W2Mo4CoRu3 (space group Amm2) by SevenNet-l3i5 (machine-learned potential) (remark: doubtful: the cell and its end members may not have kept one structure) => energy of mixing ΔE_mix (reference states: WMo₂Co₂ and WMo₂Ru₂, both in space group I4mm) -4.352 meV atom⁻¹